crystal, space group, system, theory, result
triclinic C12H12N2O2, P-1, at 3 gigapascals, HSE06+D3, volume 7.9 Å^3/atom
hexagonal NaNbS2 (sodium niobium sulfide), P-6m2, -, PBEsol, bulk elastic modulus 82 GPa
trigonal Hf3TiS4Se4, P-3m1, ε_biax = +1.5% in the (0001) plane, TASK, calculated band gap E_g 0.53 eV
orthorhombic WTiSi2 (tungsten titanium silicide), Pmn21, ε_biax = -1.2% in the (010) plane, r2SCAN, volume 14.3 Å^3/atom